formula, space group, system, functional, remark, result
fluoborite (Mg3(BO3)F3), -, conduction electrons, r2SCAN with spin–orbit coupling, -, Seebeck coefficient at 600 K and a carrier concentration of 1e+18 cm⁻³ -498 uV/K; Seebeck coefficient at 600 K and a carrier concentration of 1e+19 cm⁻³ -302 uV/K; Seebeck coefficient at 600 K and a carrier concentration of 1e+20 cm⁻³ -127 uV/K
W3Te4Se2, "P-6m2, No. 187", -, r2SCAN+rVV10, -, calculated band gap 0.46 eV
CuZn2AlTe4, "I-42m, No. 121", -, r2SCAN+rVV10, without LO-TO splitting, ω_max(Γ) 308 cm^-1
Ca12Be17O29, "F-43m, No. 216", at 600 K, r2SCAN, -, ω at 50% κph accumulation 77 cm^-1; ω at 90% κph accumulation 149 cm^-1